Computed values

We ran r2SCAN on a S interstitial (S_{i}) in tetragonal Zr2TaC3 (space group I4/mmm, #139) (remark: with one C atom pushed out of its site) and found that its volume occupied by a single inserted S atom is 22.0 Å3.

When Ru5ZnSi4 (space group R-3m) is calculated with r2SCAN, the weighted surface energy of the Wulff shape is 2.05 J m-2, the percentage of total facet area from the dominant form in the equilibrium morphology is 44 %, the equilibrium morphology flatness is 1, the elongation of the equilibrium morphology is 1, the sphericity (Wulff construction) is 0.93 and the formation energy of a 5 nm nanoparticle is -0.386 eV per atom.

When La2MgCrO6 (space group P-1) is calculated with r2SCAN, the atomic volume is 11.7 A^3/atom.

When monoclinic Ag8In3 (space group C2/m, #12) is calculated with r2SCAN, the ΔHf is -0.04 eV per atom.

When a (010) slab of double perovskite La2MgPtO6 is calculated with r2SCAN, the specific surface energy is 1.60 J m-2.

We ran r2SCAN on a (001) slab of tetragonal Sc4Sn2N (space group I4/mmm, #139) (remark: on (001), C next to Sc, H to Sn) and found that its energy of dissociatively adsorbed CH4 with adjacent fragments, using the r²SCAN functional is 1.46 eV.

When orthorhombic Rb2LiPO4 (space group Cmc2_1, #36) is calculated with r2SCAN+rVV10, the calculated E_gap is 5.43 eV.

When a P interstitial (P_{i}) in tetragonal ordered Mg0.2Hg0.8S (space group I-4m2, #119) is calculated with the study of a defect (r2SCAN+rVV10, against HSE06's band edges), the defect formation energy E_f (EF at midgap, most favorable chemical potentials) is 0.45 eV and the midgap interstitial formation energy E_form relative to the elemental phase is 0.25 eV.

When AgNb2Te4 (space group Pm) is calculated with r2SCAN+rVV10, the ΔHf is -0.45 eV per atom.

When CuNbO3F (space group P-1) is calculated with HSE06, the calculated E_gap is 3.72 eV.

When the (10-11) surface of Zr2GeTe (space group P63/mmc) is calculated with r2SCAN, the specific surface energy is 1.23 J m-2.

When trigonal SnMoO2 (space group P3m1, #156) is calculated with rev-vdW-DF2, the ΔHf is -1.27 eV per atom.

We ran r2SCAN on a (010) slab of orthorhombic Ti2Ga5 (space group Cmcm, #63) and found that its specific surface energy is 1.33 J m-2.

We ran r2SCAN+rVV10 on Ca3Te2Se (space group P-3m1) and found that its mass density is 4.22 g cm⁻³, its energy relative to competing phases is 18 meV atom⁻¹ and its cohesive energy Ec is 4.44 eV per atom.

When monoclinic ordered TiGe0.75Si0.25 (space group P2_1/m, #11) is calculated with r2SCAN, the compression modulus is 141 GPa.

When orthorhombic AgGaTeSe (space group I2_12_12_1, #24) is calculated with derived from HSE06, and from the study of doping limits (r2SCAN+rVV10, against HSE06's band edges), the doping-limit window width is 0.93 eV.

When monoclinic RbSbSe2 (space group C2/c, #15) is calculated with r2SCANh, the net spin moment is 0.00 Bohr magnetons per atom.

When tetragonal NaLaCuTe4 (space group P4/nmm, #129) is calculated with r2SCAN+rVV10, the atomic volume is 27.9 A^3/atom.

We ran DD-r2SCANH with spin-orbit coupling on α-Ga2O3 (space group R-3c) and found that its offset of the lowest direct gap above the band gap computed with DD-r²SCANH is 0.24 eV.

When a (11-22) slab of hexagonal Y3Zr2Sb3 (space group P6_3/mcm, #193) is calculated with r2SCAN+rVV10, the workfunction is 3.42 eV.

We ran r2SCAN linear response, Monte Carlo on Fe12Rh (space group R-3) (transition: Curie) and found that its TC (linear response) is 1649 K.

When monoclinic Mg2Sn2As3P (space group C2, #5) is calculated with r2SCAN+rVV10, the atomic volume is 26.7 A^3/atom.

We ran r2SCAN+rVV10 on the (130) surface of Hf3CuO (space group Cmcm) and found that its specific surface energy is 2.05 J m-2.

When monoclinic Ni2CrTe3 (space group P2_1/m, #11) is calculated with r2SCAN+rVV10, the ΔHf is -0.23 eV per atom.

When a Li interstitial (Li_{i}) in cubic gadolinium ruthenate (Gd2Ru2O7) (space group Fd-3m, #227) is calculated with r2SCAN, the volume occupied by a single inserted Li atom is 5.6 Å3 and the change in the cell's net magnetic moment due to a single lithium interstitial is 0.00 μ_B.

We ran r2SCAN on monoclinic LuScTa2O8 (space group P2, #3) and found that its net spin moment is 0.00 Bohr magnetons per atom.

When trigonal K2BaO2 (space group P-3m1, #164) is calculated with r2SCAN, the net spin moment is 0.00 Bohr magnetons per atom.

When orthorhombic Y5Tl2Te2 (space group Cmce, #64) is calculated with r2SCAN, the compression modulus is 62 GPa.

When a (011) slab of orthorhombic strontium cobaltite (SrCoO3) (space group Cmcm, #63) (slab: large) is calculated with r2SCAN, the r²SCAN adsorption energy of H is -2.46 eV, the adsorption energy of CH3 calculated with the r²SCAN functional is -0.99 eV and the E_ads(H) − E_ads(CH3) (r²SCAN) is -1.47 eV.

When orthorhombic TbPdAs (space group Pnma, #62) is calculated with r2SCAN, the shear modulus of elasticity is 55 GPa and the Young's modulus E is 142 GPa.

When orthorhombic Ti3Al7 (space group Cmmm, #65) is calculated with r2SCAN, the mass density is 3.53 g cm⁻³, the energy relative to competing phases is 15 meV atom⁻¹, the cohesive energy Ec is 4.36 eV per atom and the density of states at the Fermi level is 0.40 per eV per atom.

We ran r2SCAN on the (011) surface of MgRu5Ga6 (space group Immm) and found that its specific surface energy is 1.68 J m-2.